First-principles data

formula  case  method  remark  ΔE_seg for the most stable segregation site, bulk Ru substitutional reference (negative = attractive) [eV]
Ag impurity at the (11-21) symmetric tilt boundary with [1-100] tilt axis in hexagonal close-packed Ru  one solute atom per 0.84 nm²  RPBE  the same calculation in r2SCAN missed its lab check  -0.46